Task: estimate the r2SCAN result for FeMnSi2 [P21].
Answer: largest local moment 1.99 μ_B, saturation magnetisation μ_0M_s 0.81 T and unsigned degree of spin polarisation at E_F 68 %

Task: estimate the HSE06 result for CrY2SbO7 [Imma].
Answer: calculated energy gap 3.59 eV

Q: What does PBEsol+DMFT at 600 K with a fixed double counting give for NiMn2VAs2 [Pmc21]?
A: The proportion of states on the magnetic ions at the poorer edge of the DMFT band gap, defined as 0 if the gap is absent or set by a broad band is 0.00 %.

Task: estimate the r2SCAN result for MgLi2H4(110) surface [Cmmm] (remark: may be polar).
Answer: γ_surf 1.25 J/m²

Q: What does r²SCAN+DMFT at 600 K with a fixed double counting give for ordered Hf0.75Ti0.25C [R-3m] (double counting: fixed, bands: r2scan, kelvin: 600)?
A: The proportion of states on the magnetic ions at the poorer edge of the DMFT band gap, defined as 0 if the gap is absent or set by a broad band is 0.00 %.

Task: estimate the HSE06 result for Ba2NF [R-3m].
Answer: calculated smallest direct gap 1.91 eV and bandgap calculated with spin–orbit coupling (SOC) 1.89 eV

Task: estimate the r2SCAN result for Mg2InSbN4 [Pmn21].
Answer: G 64 GPa and Young modulus 166 GPa

Task: estimate the r2SCAN result for the (10-11) surface of Ag6MgF12 [R-3].
Answer: γ_surf 0.38 J/m²

Q: What does r2SCAN give for hexagonal InSc3?
A: The crystal density is 4.48 g/cc, the decomposition energy ΔE_d (compound minus competing phases) is -24 meV atom⁻¹, the cohesive energy (E_coh) is 4.00 eV/atom and the electronic DOS g(E_F) is 0.78 per eV per atom.
Experiment gives it a density of 4.38 g/cm³ (hexagonal).

Q: What does HSE06 give for thortveitite-type zinc diphosphate?
A: The calculated smallest direct gap is 6.53 eV.

Task: estimate the r2SCAN result for NiMg3(102) surface [P42/mnm] (NM calculation).
Answer: γ_surf 1.08 J/m²

Task: estimate the r2SCAN result for NiSc2Si(012) surface [P21/m] (NM calculation).
Answer: γ_surf 1.38 J/m²

Q: What does r2SCAN give for Sr3SiO [Pnma]?
A: The crystal density is 3.97 g/cc, the decomposition energy ΔE_d (compound minus competing phases) is -19 meV atom⁻¹ and the cohesive energy (E_coh) is 4.07 eV/atom.

Task: estimate the r²SCAN+U result for MnZrO3 [R-3].
Answer: magnetization M 0.00 Bohr magnetons per atom

Task: estimate the r2SCAN result for beta-lithium orthotantalate(010) surface.
Answer: ionization energy 6.25 eV

Q: What does HSE06 give for Sr2Te3 [P-1]?
A: The calculated smallest direct gap is 1.34 eV.

Task: estimate the diffusion Monte Carlo on cohesion (with LDA's fixed nodes, against r²SCAN+rVV10) result for sodium pentafluorotellurate(IV) (NaTeF5) [Pbcm].
Answer: cohesive energy correction ΔE_coh from diffusion quantum Monte Carlo -0.17 eV/atom

Q: What does HSE06 give for α-lithium nitride?
A: The calculated energy gap is 2.00 eV.
In the lab, it shows a band gap of 2.2 eV (300 K).

Q: What does r2SCAN give for the (10-1) surface of PdIrO4 [P2/m]?
A: The vacuum work function is 6.90 eV.

Q: What does the RPA on the spins' coupling (on r²SCAN+U's orbitals) give for ferrous titanate (FeTiO3) [P-1] (remark: too small to rank the orders)?
A: The RPA energy difference ΔE = E(AFM) − E(FM) is -4 meV per magnetic atom.

Q: What does r2SCAN give for HfTe [P-6m2]?
A: The volume per atom is 23.5 A^3/atom.

Q: What does r2SCAN give for Ho5Re2O12 [C2/m] (remark: 4f moments left out; the magnetic order is undecided)?
A: The magnetization M is 0.05 Bohr magnetons per atom.

Task: estimate the r2SCAN result for PdBaGe3 [I4mm].
Answer: magnetization M 0.00 Bohr magnetons per atom

Task: estimate the r²SCAN+rVV10 result for SnSrLi2Te4 [I-42m].
Answer: crystal density 4.79 g/cc, decomposition energy ΔE_d (compound minus competing phases) 21 meV atom⁻¹ and cohesive energy (E_coh) 3.34 eV/atom